| crystal | space group | case | theory | remark | smallest-magnitude principal value of the ⁹¹Zr hyperfine tensor [MHz] | ⁹¹Zr hyperfine interaction tensor eigenvalue of second-largest magnitude [MHz] | largest-magnitude principal value of the ⁹¹Zr hyperfine tensor [MHz] |
|---|---|---|---|---|---|---|---|
| baddeleyite (zirconium dioxide) | - | calcium-on-zirconium substitution (CaZr), charge -1, spin 1/2, about C1 symmetry, nucleus: Zr with 7 O at 2.03 to 2.31 Å, 4.55 Å from the atom with the most spin | HSE06 hybrid DFT | this charge is never the stable one; the isotropic part is numerically unsure by about 3 MHz; the isotropic part lacks core polarization | -0.19 | -0.22 | -1.36 |
| HfZrO4 (HZO) | Pc, No. 7 | defect pair of hydrogen in an interstitial position and an aluminum-on-zirconium substitution (H_{i}–Al_{Zr}), polar orthorhombic phase, Hf and Zr in alternate (001) planes, charge -1, spin 1/2, about C1 symmetry, nucleus: Zr with 7 O at 2.09 to 2.48 Å, with the most spin | HSE06 hybrid DFT | hardly checked against measurements for such a metal; this charge is never the stable one; much of the isotropic part may be the PAW potential's error; the isotropic part is numerically unsure by about 3 MHz; the orbital term is left out, and may be large; the isotropic part lacks core polarization | 46.1 | 75.9 | 95.6 |
| AlN (aluminum nitride) | - | defect pair of a zirconium-on-aluminum substitution and a germanium-on-aluminum substitution (ZrAl–GeAl), charge +1, spin 1/2, about Cs symmetry, nucleus: Zr with 5 N at 2.04 to 2.71 Å, part of the defect and with the most spin | HSE06 hybrid DFT | hardly checked against measurements for such a metal; this charge is never the stable one; much of the isotropic part may be the PAW potential's error; the isotropic part is numerically unsure by about 3 MHz; the orbital term is left out, and may be large; the isotropic part lacks core polarization | 50.8 | 61.8 | 116 |